First-principles data

Compound  Case  Functional  Remark  Result
SiCl-covered Rh(100)  periodic surface cell of 1.16 square nanometres  r2SCAN+rVV10//rev-vdW-DF2  -  mean formation energy per adsorbate at 0.9 per nm², referenced to SiH4(g), HCl(g) and H2(g) -3.85 eV; mean formation energy per adsorbate at 6.9 per nm², referenced to SiH4(g), HCl(g) and H2(g) -4.00 eV; mean formation energy per adsorbate at 7.7 per nm², referenced to SiH4(g), HCl(g) and H2(g) -3.84 eV; mean formation energy per adsorbate at 8.6 per nm², referenced to SiH4(g), HCl(g) and H2(g) -3.70 eV; mean formation energy per adsorbate at 10.3 per nm², referenced to SiH4(g), HCl(g) and H2(g) -3.40 eV
adsorbed SiCl on the Si/Ti-terminated (0001) surface of Ti5Si3  periodic surface cell of 1.44 square nanometres  rev-vdW-DF2  not checked against measurements; the program warned about an electronic state  mean formation energy per adsorbate at 0.7 per nm², referenced to SiH4(g), HCl(g) and H2(g) -1.83 eV; mean formation energy per adsorbate at 2.1 per nm², referenced to SiH4(g), HCl(g) and H2(g) -1.85 eV; mean formation energy per adsorbate at 11.1 per nm², referenced to SiH4(g), HCl(g) and H2(g) -1.17 eV
OH-covered Ir(100)  periodic surface cell of 1.19 square nanometres  RPBE//rev-vdW-DF2  at best metastable in rev-vdW-DF2  average formation energy per adsorbate at a coverage of 15.1 nm⁻², relative to gas-phase H2O and H2 0.59 eV
adsorbed CH3O on the Al/Ru-terminated (110) surface of RuAl  periodic surface cell of 1.01 square nanometres  optB88-vdW//rev-vdW-DF2  not checked against measurements; the surface itself rearranges  mean formation energy per adsorbate at 9.9 per nm², referenced to CH4(g), H2O(g) and H2(g) 0.37 eV; mean formation energy per adsorbate at 10.9 per nm², referenced to CH4(g), H2O(g) and H2(g) 0.48 eV; mean formation energy per adsorbate at 11.8 per nm², referenced to CH4(g), H2O(g) and H2(g) 0.62 eV
adlayer of iPr-amd on Al/Cu-terminated η2-CuAl(001) (axes b < c < a)  1.48 nm² cell, iPr-amd: N,N'-diisopropylacetamidinate  optB88-vdW//rev-vdW-DF2  not checked against measurements; at best metastable in rev-vdW-DF2; may be far too high, as forms that rebuild the surface were set aside  mean formation energy per adsorbate at 2.7 per nm², referenced to CH4(g), NH3(g) and H2(g) 6.17 eV
Zr adatoms on Al-terminated D023-ZrAl3(110)  periodic surface cell of 1.47 square nanometres  r2SCAN+rVV10//rev-vdW-DF2  not checked against measurements; lies above a mixture of thinner and denser layers in rev-vdW-DF2; may include the slab's own magnetism  mean energy of formation per adsorbate from Zr(s) at 6.8 per nm² 0.14 eV
adlayer of hfac on Al/Cu-terminated θ-CuAl2(101)  1.88 nm² cell, hfac: hexafluoroacetylacetonate  r2SCAN+rVV10//rev-vdW-DF2  not checked against measurements; at best metastable in rev-vdW-DF2  ⟨ΔEf⟩ per adsorbate at 3.2 nm⁻² vs. H2O(g), CH4(g), HF(g), H2(g) 8.75 eV
adlayer of acac on Al-terminated NiAl(100)  1.49 nm² cell, acac: acetylacetonate  rev-vdW-DF2  not checked against measurements  mean formation energy per adsorbate at 0.7 per nm², referenced to CH4(g), H2O(g) and H2(g) 1.72 eV; mean formation energy per adsorbate at 1.3 per nm², referenced to CH4(g), H2O(g) and H2(g) 1.78 eV; mean formation energy per adsorbate at 2.0 per nm², referenced to CH4(g), H2O(g) and H2(g) 1.81 eV; mean formation energy per adsorbate at 2.7 per nm², referenced to CH4(g), H2O(g) and H2(g) 1.85 eV; mean formation energy per adsorbate at 3.3 per nm², referenced to CH4(g), H2O(g) and H2(g) 2.22 eV
adsorbed layer of N(CH3)2 on Al-terminated Ni2Al3(10-11)  periodic surface cell of 1.21 square nanometres  optB88-vdW//rev-vdW-DF2  not checked against measurements  mean formation energy per adsorbate at 5.8 per nm², referenced to CH4(g), NH3(g) and H2(g) 1.07 eV